Calculated properties

At the HSE06 level, Fe3 N2 (Pnma, No. 62) shows a D(E) averaged from about 0.4 eV below to about 0.4 eV above EF of 0.209 states/eV per atom, a spin polarisation in the vicinity of the Fermi level of -52.29 % and a largest local magnetic moment (spin contribution) of 3.407 Bohr magnetons. At the LAK level, CaIn2 (P63/mmc) shows a D(E) averaged from about 0.4 eV below to about 0.4 eV above EF of 0.160 states/eV per atom. According to MS-B86bl, a neutral N vacancy (next to 1 Mo and 5 W) in W3MoN4 (Pmn21) (32-atom cell) has a D(E) averaged from about 0.4 eV below to about 0.4 eV above EF of 0.446 states/eV per atom. At the r2SCAN level, La3 Sc1 Se8 Sr3 (R-3m, No. 166) shows a D(E) averaged from about 0.4 eV below to about 0.4 eV above EF of 0.387 states/eV per atom. At the r2SCAN level, Ga incorporated on the Ti sublattice in Co7 Ge6 Ti4 (Im-3m, No. 229) (1 out of 8) shows a D(E) averaged from about 0.4 eV below to about 0.4 eV above EF of 0.697 states/eV per atom. According to LDA, Ir incorporated on the Pt sublattice in L10 CoPt (x_Ir = 6.25%) has a D(E) averaged from about 0.4 eV below to about 0.4 eV above EF of 1.310 states/eV per atom, a spin polarisation in the vicinity of the Fermi level of -41.27 %, a total spin magnetic moment of the cell of 33.93 Bohr magnetons and a largest local magnetic moment (spin contribution) of 1.743 Bohr magnetons. According to MS-PBEl, Co1 Cr2 (I4/mmm, No. 139) has a D(E) averaged from about 0.4 eV below to about 0.4 eV above EF of 0.796 states/eV per atom. At the PBEsol level, Cu1 Sc4 Zr1 (P4/mmm, No. 123) shows a D(E) averaged from about 0.4 eV below to about 0.4 eV above EF of 1.335 states/eV per atom. At the HSE06 level, a neutral vacancy on the Mg sublattice (next to 10 Mg and 2 Zn) in Mg14 Si1 Zn1 (P-6m2, No. 187) (32 atoms per supercell) shows a D(E) averaged from about 0.4 eV below to about 0.4 eV above EF of 0.343 states/eV per atom. At the r²SCAN+SOC level, Zr incorporated on the Ti sublattice in Al7 Ti1 (P2/m, No. 10) (1 out of 4) shows a D(E) averaged from about 0.4 eV below to about 0.4 eV above EF of 0.430 states/eV per atom. At the HSE06 level, a neutral vacancy on the Ir sublattice in Ba3 In4 Ir4 (I-42m, No. 121) (33 atoms per supercell) shows a D(E) averaged from about 0.4 eV below to about 0.4 eV above EF of 0.531 states/eV per atom. According to PBEsol, a neutral Pt vacancy (10-fold site) in Pt3Ni5GeSi3 (Pm) (24-atom cell) has a D(E) averaged from about 0.4 eV below to about 0.4 eV above EF of 0.288 states/eV per atom. According to PBEsol, a neutral vacancy on the Ba sublattice (12-fold site) in Ba1 Ga1 (I4/mmm, No. 139) (64 atoms per supercell) has a D(E) averaged from about 0.4 eV below to about 0.4 eV above EF of 0.730 states/eV per atom. At the r²SCAN+SOC level, Cu substituting for Ag in AgGa2Al5 (C2/m) (1 in 4) shows a D(E) averaged from about 0.4 eV below to about 0.4 eV above EF of 0.318 states/eV per atom. At the r²SCAN+rVV10 level, In1 Ni1 O3 (Pnma, No. 62) shows a D(E) averaged from about 0.4 eV below to about 0.4 eV above EF of 0.147 states/eV per atom, a spin polarisation in the vicinity of the Fermi level of 99.01 % and a largest local magnetic moment (spin contribution) of 0.964 Bohr magnetons. According to r2SCAN, a neutral N interstitial in Ta2W3Mo2 (C2/m) (28-atom cell) has a D(E) averaged from about 0.4 eV below to about 0.4 eV above EF of 0.485 states/eV per atom.